Computed values

Task: estimate the GGA-PBEsol result for the Mg$_6$Ir$_2$Ag (10$\bar{1}$0) surface (P$\bar{3}$m1) (7.9 Å thick film).
Answer: work function φ 3.88 eV

Q: What does HISS give for the NiAs-type CoSb (11$\bar{2}$0) surface (P6$_3$/mmc) (5.7 Å thick film) (remark: doubtful)?
A: The work function φ is 4.87 eV.

Task: estimate the r²SCAN+SOC result for the Y$_3$CuAl$_3$Si$_2$ (10$\bar{1}$0) surface (P$\bar{6}$2m) (5.9 Å thick film).
Answer: work function φ 3.07 eV

Task: estimate the vdW-DF-C09 result for the (10-10) surface of ZrTaCSn (P-3m1) (11.4 Å film).
Answer: work function φ 3.20 eV

Q: What does DFT-LDA give for the Ir$_4$Co (110) surface (I4/m) (4.2 Å thick film)?
A: The work function φ is 4.86 eV.

Q: What does PBEsol+SOC give for the (100) surface of Ru2CoAl3 (P4/nmm) (4.1 Å film)?
A: The work function φ is 4.70 eV.

Task: estimate the r²SCAN+rVV10+SOC result for the (101) surface of Pd2AgCu3 (P4/mmm) (5.7 Å film).
Answer: work function φ 4.59 eV

Task: estimate the BEEF-vdW result for a (010)-oriented film of Ir$_2$MnTe$_6$ (slab thickness of about 8 Å, indexed in the ordered cell, Ir atoms nearest the surface replaced with Rh).
Answer: work function φ 4.91 eV

Q: What does r²SCAN give for the (100) surface of TaPt2Ni (Pmmn) (6.6 Å film)?
A: The work function φ is 4.99 eV.

Task: estimate the optB86b-vdW result for the Ti$_2$TaSi$_6$ (001) surface (C222) (6.5 Å thick film).
Answer: work function φ 4.09 eV

Q: What does r²SCAN give for the (100) surface of Ca3Pt2Au (Cmmm) (9.8 Å film)?
A: The work function φ is 2.74 eV.

Q: What does HSE12 give for the NbNi$_3$ (0001) surface (R$\bar{3}$m) (19.2 Å thick film)?
A: The work function φ is 4.97 eV.

Task: estimate the r²SCAN result for the CrNiP (010) surface (Pnma) (5.2 Å thick film) (remark: not the ground state; doubtful).
Answer: work function φ 4.64 eV

Task: estimate the SOGGA result for the (100) surface of Y4N3 (I4/mmm) (12.2 Å film).
Answer: work function φ 2.30 eV

Task: estimate the GGA-PBEsol result for the LaRhAl$_2$ (110) surface (Cmcm) (11.8 Å thick film).
Answer: work function φ 4.33 eV

Task: estimate the r²SCAN+rVV10 result for the LaNiGe (11$\bar{2}$0) surface (P6$_3$/mmc) (8.2 Å thick film).
Answer: work function φ 3.77 eV